With WC, we obtain for Ti2Cd (I4/mmm, tetragonal) (on the lattice of Ti2Ir) a theoretical band gap of 0.00 eV.
Calculations on SrBe2P2 (P-3m1, trigonal) with DFT-r2SCAN yield a theoretical band gap of 0.89 eV.